Simulation summary

amorphous In-Zn oxide (In:Zn = 1:2), O atom (bonded to 2 In and 2 Zn; to 2 In and 3 Zn without the defect; 2.65 Å from the defect) at an O vacancy (charge +2; the missing O was bonded to 1 In and 3 Zn; nearest metals Zn at 2.0 Å, Zn at 2.1 Å, Zn at 2.5 Å, In at 2.8 Å and In at 2.9 Å) / LAK on r²SCAN geometries (remark: such values missed their lab check; a learned potential made the glass; includes a lasting rearrangement of the glass) / nuclear quadrupole coupling constant C_Q of ¹⁷O: 2.64 MHz
In-Ga-Zn oxide (amorphous, 1:4:1 metal atomic ratio), O atom (bonded to 1 In, 1 Ga and 1 Zn; 2.94 Å from the defect) at interstitial H (charge -1; as H on metal; nearest metals Zn at 1.7 Å, In at 1.8 Å, Ga at 2.8 Å, Ga at 2.9 Å and Ga at 3.4 Å) / HSE06 on r²SCAN geometries (remark: such values missed their lab check; a learned potential made the glass; usually not the lowest form at this charge) / nuclear quadrupole coupling constant C_Q of ¹⁷O: 6.06 MHz
gallium zinc oxide (amorphous, 1 Ga per 2 Zn), O atom (neighbours Zn at 1.82 Å (which has 3 O), Ga at 1.87 Å (4 O), Zn at 1.97 Å (4 O); 3.85 Å from the defect) at an O vacancy with one H 2.1 Å away (charge +1; as H on metal; the missing O was bonded to 3 Ga; the metals nearest to the vacant site are Ga at 1.9 Å, Ga at 2.2 Å, Ga at 2.4 Å, Zn at 2.6 Å and Zn at 2.7 Å) / DFT-r2SCAN (remark: such values missed their lab check; a learned potential made the glass) / nuclear quadrupole coupling constant C_Q of ¹⁷O: 4.45 MHz / η_Q: 0.18
indium gallium oxide (amorphous, 1 In per 2 Ga), O atom (bonded to 2 In and 2 Ga; 3.38 Å from the defect) at interstitial H (charge -1; as H on metal; nearest metals Ga at 1.6 Å, In at 2.1 Å, Ga at 2.8 Å, Ga at 2.8 Å and Ga at 2.8 Å) / LAK on r²SCAN geometries (remark: such values missed their lab check; a learned potential made the glass; usually not the lowest form at this charge; the sign means little, as η is near 1) / nuclear quadrupole coupling constant C_Q of ¹⁷O: -2.17 MHz
amorphous In-Ga oxide (In:Ga = 3:1), O atom (bonded to 4 In at 2.15 to 2.20 Å), defect-free, quenched sample 8 / LAK on r²SCAN geometries (remark: such values missed their lab check; a learned potential made the glass) / nuclear quadrupole coupling constant C_Q of ¹⁷O: 1.14 MHz
indium gallium oxide (amorphous, 1 In per 5 Ga), O atom (bonded to 3 Ga; 3.91 Å from the defect) at an O vacancy (charge 0; the missing O was bonded to 3 Ga; nearest metals Ga at 1.5 Å, Ga at 1.8 Å, Ga at 2.4 Å, Ga at 2.9 Å and In at 3.6 Å) / LAK on r²SCAN geometries (remark: such values missed their lab check; a learned potential made the glass) / nuclear quadrupole coupling constant C_Q of ¹⁷O: 3.90 MHz
InGaZnO4 in the amorphous state, O atom (bonded to 2 Ga and 1 Zn; 2.32 Å from the defect) at an O vacancy with one H 3.5 Å away (charge -1; as H on metal; the missing O was bonded to 3 In and 1 Ga; the metals nearest to the vacant site are In at 1.6 Å, In at 1.8 Å, In at 2.2 Å, Zn at 3.5 Å and Ga at 3.6 Å) / LAK on r²SCAN geometries (remark: such values missed their lab check; a learned potential made the glass; metals trap two of the electrons, and in HSE06 such forms are almost never as stable as charge +1) / nuclear quadrupole coupling constant C_Q of ¹⁷O: 5.29 MHz
amorphous Ga-Zn oxide (Ga:Zn = 1:5), O atom (bonded to 1 Ga and 3 Zn at 1.84 to 2.11 Å), defect-free, quenched sample 3 / r²SCAN with semicore states (remark: such values missed their lab check; a learned potential made the glass) / nuclear quadrupole coupling constant C_Q of ¹⁷O: 2.40 MHz
indium zinc oxide (amorphous, 1 In per 1 Zn), O atom (bonded to 2 In and 2 Zn; 3.98 Å from the defect) at interstitial H (charge -1; as H on metal; nearest metals In at 1.9 Å, In at 2.0 Å, In at 2.6 Å, In at 3.2 Å and In at 3.5 Å) / LAK on r²SCAN geometries (remark: such values missed their lab check; a learned potential made the glass; usually not the lowest form at this charge) / nuclear quadrupole coupling constant C_Q of ¹⁷O: 1.24 MHz
indium zinc oxide (amorphous, 1 In per 5 Zn), O atom (bonded to 4 Zn; 1.57 Å from the defect) at interstitial H (charge +1; as a hydroxyl; nearest metals Zn at 2.2 Å, Zn at 2.3 Å, Zn at 2.4 Å, Zn at 2.5 Å and Zn at 2.6 Å) / HSE06 on r²SCAN geometries (remark: such values missed their lab check; a learned potential made the glass) / nuclear quadrupole coupling constant C_Q of ¹⁷O: 1.51 MHz
Ga2O3 in the amorphous state, O atom (bonded to 3 Ga; 2.66 Å from the defect) at interstitial H (charge -1; as H on metal; nearest metals Ga at 1.5 Å, Ga at 2.6 Å, Ga at 2.6 Å, Ga at 2.7 Å and Ga at 3.4 Å) / LAK on r²SCAN geometries (remark: such values missed their lab check; a learned potential made the glass; usually not the lowest form at this charge) / nuclear quadrupole coupling constant C_Q of ¹⁷O: 4.96 MHz
In-Ga-Zn oxide (amorphous, 1:3:2 metal atomic ratio), O atom (bonded to 1 In and 2 Ga at 1.86 to 2.21 Å), quenched, defect-free, sample ID 8 / r²SCAN with semicore states (remark: such values missed their lab check; a learned potential made the glass) / nuclear quadrupole coupling constant C_Q of ¹⁷O: 3.83 MHz
gallium zinc oxide (amorphous, 5 Ga per 1 Zn), O atom (bonded to 3 Ga; 2.72 Å from the defect) at an O vacancy (charge 0; the missing O was bonded to 2 Ga and 1 Zn; nearest metals Zn at 1.6 Å, Ga at 1.7 Å, Ga at 1.7 Å, Ga at 3.2 Å and Ga at 3.7 Å) / LAK on r²SCAN geometries (remark: such values missed their lab check; a learned potential made the glass) / nuclear quadrupole coupling constant C_Q of ¹⁷O: 6.60 MHz
In-Ga-Zn oxide (amorphous, 3:2:1 metal atomic ratio), O atom (bonded to 2 In and 1 Ga; 2.79 Å from the defect) at an O vacancy holding one H (charge +1; as H on metal; the missing O was bonded to 1 In and 2 Ga; nearest metals Ga at 1.7 Å, Ga at 2.1 Å, In at 2.5 Å, Ga at 3.0 Å and Zn at 3.6 Å) / LAK on r²SCAN geometries (remark: such values missed their lab check; a learned potential made the glass) / nuclear quadrupole coupling constant C_Q of ¹⁷O: 5.25 MHz
In-Ga-Zn oxide (amorphous, 1:1:4 metal atomic ratio), O atom (bonded to 1 In and 3 Zn; 3.29 Å from the defect) at an O vacancy (charge 0; the missing O was bonded to 1 In and 2 Zn; nearest metals Zn at 1.6 Å, Zn at 1.7 Å, In at 1.8 Å, Zn at 2.8 Å and In at 3.0 Å) / DFT-r2SCAN (remark: such values missed their lab check; a learned potential made the glass) / nuclear quadrupole coupling constant C_Q of ¹⁷O: -1.26 MHz / η_Q: 0.61
amorphous In-Ga-Zn oxide (In:Ga:Zn = 2:3:1), O atom (bonded to 3 In and 1 Zn; 3.09 Å from the defect) at an O vacancy holding two H (charge +2; as one H on metal and a hydroxyl; the missing O was bonded to 1 In and 2 Ga; nearest metals Ga at 1.9 Å, In at 2.1 Å, Ga at 2.5 Å, In at 3.1 Å and Ga at 3.5 Å) / DFT-r2SCAN (remark: such values missed their lab check; a learned potential made the glass; the sign means little, as η is near 1) / nuclear quadrupole coupling constant C_Q of ¹⁷O: -1.55 MHz / η_Q: 0.94
indium gallium oxide (amorphous, 2 In per 1 Ga), O atom (bonded to 3 In and 1 Ga at 1.85 to 2.36 Å) (the higher in coupling of 2 such), quenched, defect-free, sample ID 3 / r²SCAN with semicore states (remark: such values missed their lab check; a learned potential made the glass; the sign means little, as η is near 1) / nuclear quadrupole coupling constant C_Q of ¹⁷O: 1.66 MHz
In-Ga-Zn oxide (amorphous, 5:1:6 metal atomic ratio), O atom (bonded to 2 In and 2 Zn at 2.03 to 2.20 Å), quenched, defect-free, sample ID 6 / LAK on r²SCAN geometries (remark: such values missed their lab check; a learned potential made the glass) / nuclear quadrupole coupling constant C_Q of ¹⁷O: -1.03 MHz
indium gallium oxide (amorphous, 1 In per 1 Ga), O atom (neighbours Ga at 1.80 Å (which has 4 O), In at 2.07 Å (6 O), In at 2.20 Å (4 O); 2.87 Å from the defect) at an O vacancy with one H 2.6 Å away (charge -1; as H on metal; the missing O was bonded to 2 In and 1 Ga; the metals nearest to the vacant site are Ga at 1.6 Å, In at 1.9 Å, In at 2.0 Å, Ga at 3.6 Å and In at 3.7 Å) / HSE06 on r²SCAN geometries (remark: such values missed their lab check; a learned potential made the glass; metals trap two of the electrons, and in HSE06 such forms are almost never as stable as charge +1) / nuclear quadrupole coupling constant C_Q of ¹⁷O: 5.45 MHz / η_Q: 0.69
amorphous In-Zn oxide (In:Zn = 5:1), O atom (bonded to 3 In and 1 Zn at 2.04 to 2.24 Å), defect-free, quenched sample 5 / r²SCAN with semicore states (remark: such values missed their lab check; a learned potential made the glass) / nuclear quadrupole coupling constant C_Q of ¹⁷O: 3.22 MHz
gallium zinc oxide (amorphous, 1 Ga per 1 Zn), O atom (bonded to 2 Ga and 1 Zn at 1.83 to 2.01 Å), quenched, defect-free, sample ID 7 / LAK on r²SCAN geometries (remark: such values missed their lab check; a learned potential made the glass) / nuclear quadrupole coupling constant C_Q of ¹⁷O: 4.59 MHz
amorphous In-Ga-Zn oxide (In:Ga:Zn = 1:2:1), O atom (neighbours Ga at 1.82 Å (which has 4 O), Zn at 1.95 Å (3 O), Ga at 2.07 Å (6 O); 2.59 Å from the defect) at interstitial H (charge -1; as H on metal; nearest metals Ga at 1.6 Å, Zn at 2.2 Å, Zn at 2.6 Å, Ga at 3.1 Å and Ga at 3.2 Å) / LAK on r²SCAN geometries (remark: such values missed their lab check; a learned potential made the glass; usually not the lowest form at this charge; includes a lasting rearrangement of the glass) / nuclear quadrupole coupling constant C_Q of ¹⁷O: 5.10 MHz / η_Q: 0.69
amorphous Ga-Zn oxide (Ga:Zn = 2:1), O atom (bonded to 2 Ga and 1 Zn; 3.01 Å from the defect) at interstitial H (charge -1; as H on metal; nearest metals Zn at 1.6 Å, Zn at 1.7 Å, Zn at 2.8 Å, Ga at 3.0 Å and Zn at 3.1 Å) / LAK on r²SCAN geometries (remark: such values missed their lab check; a learned potential made the glass; usually not the lowest form at this charge) / nuclear quadrupole coupling constant C_Q of ¹⁷O: 4.42 MHz
amorphous In-Zn oxide (In:Zn = 1:3), O atom (bonded to 4 Zn; 2.87 Å from the defect) at interstitial H (charge -1; as H on metal; nearest metals Zn at 1.6 Å, In at 1.9 Å, Zn at 2.4 Å, Zn at 3.1 Å and Zn at 3.4 Å) / DFT-r2SCAN (remark: such values missed their lab check; a learned potential made the glass; usually not the lowest form at this charge) / nuclear quadrupole coupling constant C_Q of ¹⁷O: 3.05 MHz / η_Q: 0.13